{"formula": "ZrAl2BaO6", "sg": "P4/mmm", "xc": "PW91", "calculated band gap [eV]": 1.66}
{"formula": "antiperovskite SnCa3O", "sg": "Pm-3m", "case": "shear strain of +4.5% between the [001] and [110] directions", "xc": "r²SCAN+rVV10", "strain energy per atom [meV per atom]": 7.821, "shear stress component [GPa]": 2.518}